## amorphous 1:1:2 indium-gallium-zinc oxide, 18 Ga atoms, quenched, defect-free, sample ID 7
DFT-r2SCAN results
remark: such values missed their lab check; a learned potential made the glass
overall mean magnitude of the ⁷¹Ga NMR quadrupolar coupling C_Q: 15.8 MHz
mean absolute ⁷¹Ga quadrupolar coupling constant C_Q over the 17 sites coordinated by 4 O atoms: 15.6 MHz